Calculated properties

| Formula | Symmetry | Functional | Magnetic moment [μB per atom] |
|---|---|---|---|
| germanium antimonide | Fm3̄m, #225 | PBEsol | 0.00 |
| diniobium nitride | I4₁/amd, #141 | r2SCAN | 0.00 |
| NaGe₂HO | P3̄m1, #164 | r2SCAN+rVV10 | 0.00 |
| KBeB₃N₄ | C2, #5 | r2SCAN | 0.00 |
| rock-salt yttrium nitride | - | HSE06 | 0.00 |
| K2Au3Ge5 | Ibam | PBE | 0.00 |
| NiCuSb | P4/nmm, #129 | r2SCAN | 0.00 |
| MgAl2S4 | I-42m | PBEsol | 0.00 |
| SrAlSn | P3m1, #156 | r2SCAN | 0.00 |
| Ca2PdGe3 | P6/mmm | r2SCAN | 0.00 |
| Lu₂Ni₄SiP₃ | P4mm, #99 | r2SCAN | 0.00 |
| BaCd₃Ge₂ | P6/mmm, #191 | r2SCAN | 0.00 |
| TlAuO₂ | Cmcm, #63 | r2SCAN | 0.00 |
| ZnC₈N₆ | Pmna, #53 | r2SCAN+rVV10 | 0.00 |
| RbGeBr3 | R3m | optB86b-vdW | 0.00 |
| ZnGa₂P₄ | C2, #5 | r2SCAN | 0.00 |